{"compound": "YZr5Ru6", "space_group": "Cmmm, orthorhombic", "method": "DFT (r2SCAN)", "interband ε_2 at 0.5 eV": 18, "interband ε_2 at 0.75 eV": 27, "interband ε_2 at 1 eV": 24, "interband ε_2 at 1.25 eV": 25, "interband ε_2 at 1.5 eV": 29, "interband ε_2 at 2 eV": 21}
{"compound": "SrMg2N2", "space_group": "P-3m1, trigonal", "method": "DFT (r2SCAN)", "B/G": 1.32, "compressional wave velocity [km s⁻¹]": 7.35, "transverse speed of sound [km s⁻¹]": 4.51, "mean acoustic wave velocity [km s⁻¹]": 4.98, "Debye temperature (Θ_D) [K]": 610, "minimum lattice thermal conductivity [W m⁻¹ K⁻¹]": 1.5}
{"compound": "Cs2AgAu", "space_group": "Amm2, orthorhombic", "method": "DFT (r2SCAN)", "α_s (opaque sample) [%]": 68, "visible light transmission (VLT) through a 10 nm film [%]": 54, "width of the energy range where the principal components of Re ε differ in sign [eV]": 0.21, "average interband dielectric loss factor ε″ over the 800–2500 nm band": 9.4}
{"compound": "C12H8CuN4O2", "space_group": "P-1, triclinic", "method": "r2SCAN+rVV10", "effective DOS N_v (T = 300 K) [per cm³]": 5.5e+20, "energy separation to the next valence band of the same spin [eV]": 0.00, "splitting between the highest spin-up and highest spin-down valence states [eV]": 0.30}
{"compound": "CaCO3 (calcium carbonate)", "space_group": "P-1, triclinic", "observed": "CaCO3 (calcite, R-3c): bulk modulus = 76.8 GPa", "method": "DFT (r2SCAN)", "K_0 [GPa]": 64}
{"compound": "Y2Zn3In", "space_group": "Fmmm", "method": "DFT (r2SCAN)", "ħω_p [eV]": 3.89, "square root of the mean-square Fermi velocity [×10⁵ m/s]": 4.94, "ρλ [×10⁻¹⁶ Ω m²]": 17.5, "minimum plasma frequency [eV]": 3.62, "maximum plasma energy ħω_p [eV]": 4.14, "figure of merit ρλ along the optimal transport axis [×10⁻¹⁶ Ω m²]": 16.1}
{"compound": "PtAu2Zn", "space_group": "P4/mmm, tetragonal", "method": "DFT (r2SCAN)", "N(E_F) [per eV per atom]": 0.17}
{"compound": "KNb3O6(TeO3)2", "space_group": "Pbcm, orthorhombic", "method": "DFT (r2SCAN)", "effective hole mass parallel to a [m_e]": 2.2, "hole effective mass along the b axis [m_e]": 8.4}
{"compound": "LaMg2Zn2In2", "space_group": "R-3m, rhombohedral", "method": "DFT (r2SCAN)", "elastic stiffness C11 [GPa]": 117, "elastic stiffness C12 [GPa]": 31.5, "elastic stiffness C13 [GPa]": 29.5, "elastic stiffness C33 [GPa]": 90.7, "elastic stiffness C44 [GPa]": 39.1, "elastic stiffness C14 [GPa]": -1.0}
{"compound": "Rb2LiFeF6", "space_group": "Fm-3m, cubic", "method": "r2SCAN+U shifted to the HSE06 gap", "long-wavelength limit of the optical refractive index n_∞": 1.52, "optical dielectric constant": 2.30, "optical constant n at 589 nm": 1.53, "V-number": 60, "direct optical absorption onset E_onset at 1 μm⁻¹ [eV]": 6.07, "computed absorption onset relative to the band gap [eV]": 0.92}
{"compound": "Fe3GaC", "space_group": "R-3m, rhombohedral", "method": "DFT (r2SCAN)", "interband ε_2 at 0.5 eV": 56, "interband ε_2 at 0.75 eV": 35, "interband ε_2 at 1 eV": 28, "interband ε_2 at 1.25 eV": 20, "interband ε_2 at 1.5 eV": 18, "interband ε_2 at 2 eV": 14}
{"compound": "Ho4RhIn", "space_group": "F-43m", "method": "DFT (r2SCAN)", "real part of the dielectric function at 633 nm": 2.3, "imaginary permittivity ε″ at 633 nm": 14}